Simulation summary

Ta2O5 (Pmm2) was studied in DFT (r2SCAN), where its harmonic average of the effective mass of holes over crystal directions equals 1.810 m_0.
Within HSE06@PBE, Ga8Se5S3 (#156) (+1% biaxial strain in the (0001) plane, other dimensions held) is found to have a computed electronic band gap of 1.69 eV.